hcp elemental lithium (space group P63/mmc, hexagonal), -1.5% uniaxial strain along [0001] by revPBE+D3(BJ) => resistivity times mean free path, ρλ (in the basal plane) 8.754 10⁻¹⁶ Ω m², resistivity times mean free path, ρλ (along c) 8.691 10⁻¹⁶ Ω m²
tetragonal lanthanum carbide (space group I4/mmm, tetragonal), +1.2% biaxial strain in the (001) plane by DFT-PBEsol => resistivity times mean free path, ρλ (in the basal plane) 14.52 10⁻¹⁶ Ω m², resistivity times mean free path, ρλ (along c) 9.463 10⁻¹⁶ Ω m², energy relative to the unstrained cell 3.211 meV/atom, mean in-plane stress, positive in tension 2.564 GPa
ZrV2C3 (space group I4/mmm, tetragonal) by DFT-r2SCAN => resistivity times mean free path, ρλ (in the basal plane) 8.849 10⁻¹⁶ Ω m², resistivity times mean free path, ρλ (along c) 8.327 10⁻¹⁶ Ω m², Poisson's ratio (Hill average) 0.216, longitudinal speed of sound in a polycrystal 9.060 km/s, transverse speed of sound in a polycrystal 5.451 km/s, elastic Debye temperature 821.5 K
face-centered cubic titanium, +0.8% biaxial strain in the (111) plane by DFT-PBE => resistivity times mean free path, ρλ (in the basal plane) 5.525 10⁻¹⁶ Ω m², resistivity times mean free path, ρλ (along c) 5.742 10⁻¹⁶ Ω m², energy relative to the unstrained cell 1.581 meV/atom, mean in-plane stress, positive in tension 1.576 GPa
Ca2N (calcium subnitride) (space group R-3m, rhombohedral), +0.75% biaxial strain in the (0001) plane by revPBE => resistivity times mean free path, ρλ (in the basal plane) 22.53 10⁻¹⁶ Ω m², resistivity times mean free path, ρλ (along c) 303.6 10⁻¹⁶ Ω m², energy relative to the unstrained cell 1.125 meV/atom, mean in-plane stress, positive in tension 0.982 GPa
Hf2ZrCN2 (space group P3m1, trigonal) by DFT-r2SCAN => resistivity times mean free path, ρλ (in the basal plane) 9.331 10⁻¹⁶ Ω m², resistivity times mean free path, ρλ (along c) 12.00 10⁻¹⁶ Ω m², Poisson's ratio (Hill average) 0.215, longitudinal speed of sound in a polycrystal 6.664 km/s, transverse speed of sound in a polycrystal 4.016 km/s, elastic Debye temperature 575.8 K
Y2C (yttrium hypocarbide) (space group R-3m, rhombohedral), +3% uniaxial strain along [0001], other dimensions held by DFT-PBEsol => resistivity times mean free path, ρλ (in the basal plane) 14.13 10⁻¹⁶ Ω m², resistivity times mean free path, ρλ (along c) 38.20 10⁻¹⁶ Ω m², energy relative to the unstrained cell 5.841 meV/atom, uniaxial stress, positive in tension 2.686 GPa
TaTiC2 (space group P-6m2, hexagonal) by DFT-PBEsol => resistivity times mean free path, ρλ (in the basal plane) 20.48 10⁻¹⁶ Ω m², resistivity times mean free path, ρλ (along c) 7.480 10⁻¹⁶ Ω m²
fcc iridium, +3% biaxial strain in the (001) plane, other dimensions held by DFT-r2SCAN => resistivity times mean free path, ρλ (in the basal plane) 3.799 10⁻¹⁶ Ω m², resistivity times mean free path, ρλ (along c) 4.067 10⁻¹⁶ Ω m², energy relative to the unstrained cell 63.45 meV/atom, mean in-plane stress, positive in tension 22.12 GPa
YB2 (space group I4/mmm) by DFT-PBEsol => resistivity times mean free path, ρλ (in the basal plane) 12.17 10⁻¹⁶ Ω m², resistivity times mean free path, ρλ (along c) 6.385 10⁻¹⁶ Ω m²
TaVMoP3 (space group P-6) by DFT-PBEsol => resistivity times mean free path, ρλ (in the basal plane) 15.03 10⁻¹⁶ Ω m², resistivity times mean free path, ρλ (along c) 15.25 10⁻¹⁶ Ω m², Poisson's ratio (Hill average) 0.237, longitudinal speed of sound in a polycrystal 6.907 km/s, transverse speed of sound in a polycrystal 4.056 km/s, elastic Debye temperature 553.2 K
LiAg (space group P-6m2, hexagonal), on the lattice of LiPt by DFT-r2SCAN => resistivity times mean free path, ρλ (in the basal plane) 7.823 10⁻¹⁶ Ω m², resistivity times mean free path, ρλ (along c) 9.695 10⁻¹⁶ Ω m²
hexagonal close-packed osmium, at 6 GPa by DFT-r2SCAN => resistivity times mean free path, ρλ (in the basal plane) 6.438 10⁻¹⁶ Ω m², resistivity times mean free path, ρλ (along c) 4.303 10⁻¹⁶ Ω m²
epsilon-zirconium(II) hydride, at 4 GPa by DFT-PBE => resistivity times mean free path, ρλ (in the basal plane) 19.86 10⁻¹⁶ Ω m², resistivity times mean free path, ρλ (along c) 17.99 10⁻¹⁶ Ω m²
NbAlN2 (space group P3m1, trigonal), on the lattice of WAlN2 by DFT-PBEsol => resistivity times mean free path, ρλ (in the basal plane) 15.34 10⁻¹⁶ Ω m², resistivity times mean free path, ρλ (along c) 12.39 10⁻¹⁶ Ω m²
NbRu2 (space group I4/mmm, tetragonal), on the lattice of MoRu2 by DFT-PBEsol => resistivity times mean free path, ρλ (in the basal plane) 5.991 10⁻¹⁶ Ω m², resistivity times mean free path, ρλ (along c) 10.76 10⁻¹⁶ Ω m²
fluorite-type lanthanum dihydride, +1% biaxial strain in the (001) plane by DFT-r2SCAN => resistivity times mean free path, ρλ (in the basal plane) 17.62 10⁻¹⁶ Ω m², resistivity times mean free path, ρλ (along c) 16.98 10⁻¹⁶ Ω m², energy relative to the unstrained cell 0.822 meV/atom, mean in-plane stress, positive in tension 0.884 GPa
TaN (tantalum(III) nitride) (space group P63/mmc, hexagonal) by DFT-PBEsol => resistivity times mean free path, ρλ (in the basal plane) 33.52 10⁻¹⁶ Ω m², resistivity times mean free path, ρλ (along c) 18.35 10⁻¹⁶ Ω m²
trigonal barium silicide by DFT-r2SCAN => resistivity times mean free path, ρλ (in the basal plane) 25.23 10⁻¹⁶ Ω m², resistivity times mean free path, ρλ (along c) 33.41 10⁻¹⁶ Ω m²
Ti2Ag (space group I4/mmm) by DFT-r2SCAN => resistivity times mean free path, ρλ (in the basal plane) 18.15 10⁻¹⁶ Ω m², resistivity times mean free path, ρλ (along c) 10.75 10⁻¹⁶ Ω m²
Hf2Pd (space group I4/mmm, tetragonal), on the lattice of Hf2Au by DFT-PBEsol => resistivity times mean free path, ρλ (in the basal plane) 14.27 10⁻¹⁶ Ω m², resistivity times mean free path, ρλ (along c) 9.171 10⁻¹⁶ Ω m²
WCSi (space group I4mm, tetragonal) by DFT-r2SCAN => resistivity times mean free path, ρλ (in the basal plane) 6.458 10⁻¹⁶ Ω m², resistivity times mean free path, ρλ (along c) 11.13 10⁻¹⁶ Ω m²
fcc vanadium dihydride, -1% biaxial strain in the (001) plane by DFT-PBEsol => resistivity times mean free path, ρλ (in the basal plane) 7.239 10⁻¹⁶ Ω m², resistivity times mean free path, ρλ (along c) 6.632 10⁻¹⁶ Ω m², energy relative to the unstrained cell 1.273 meV/atom, mean in-plane stress, positive in tension -3.446 GPa
Pd2AgSn (space group P-6m2), on the lattice of Au2AgSn by DFT-r2SCAN => resistivity times mean free path, ρλ (in the basal plane) 14.01 10⁻¹⁶ Ω m², resistivity times mean free path, ρλ (along c) 19.23 10⁻¹⁶ Ω m²